Computed values

According to r2SCAN+D3(BJ), hexagonal As₂Cl₂TaW (P6̄m2, hexagonal) (under 4 GPa pressure) has a calculated band gap of 0.00 eV.
At the DFT (PBEsol) level, tetragonal BiNaSSe (I4₁md, tetragonal) (under biaxial strain of -1% in the (110) plane) (remark: doubtful: the k-points may have missed a band edge, or a crossing of bands) shows a mean electron effective mass of 0.13 electron masses.
At the DFT (PBEsol) level, Al2TaNbO8 (Cm) (+1% uniaxial strain along [100]) shows a lattice constant a of 16.14 Å, a lattice constant b of 3.598 Å, a lattice constant c of 4.931 Å, a density of 5.288 g/cm³, a mean distance to the nearest neighbour of 1.841 Å and a shortest distance from O to its first shell of neighbours of 1.778 Å.
According to DFT (PBEsol), tetragonal cadmium indium selenide (CdIn₂Se₄) (I4̄2m, tetragonal) (under biaxial strain of +1.2% in the (001) plane) has an energy relative to the unstrained cell of 1.198 meV/atom and a mean in-plane stress, positive in tension of 0.603 GPa.
According to MACE-MPA-0+D3(BJ) (machine-learned potential), cubic barium titanate (initial space group: Pm-3m) has a formation energy of -3.31 eV per atom. When BaTiO3 (P4mm) is measured, the formation enthalpy is -397.6 kcal/mol (298 K).
At the hybrid DFT (HSE06) level, tetragonal N₂SnSr (P4/nmm, tetragonal) shows a calculated smallest direct gap of 1.864 eV.
At the HSE06@PBE level, a sheet of arsenic trisulfide (As₂S₃) (uniaxial ΔL/L0 = +1% along the in-plane direction orthogonal to a shortest lattice vector) shows a calculated smallest direct gap of 3.057 eV.
According to DFT (PBE), orthorhombic AsGaInP (Pmm2, orthorhombic) (uniaxial strain ε = -1.2% along [010]) (remark: without LO-TO splitting) has a highest zone-center phonon frequency of 309 cm⁻¹.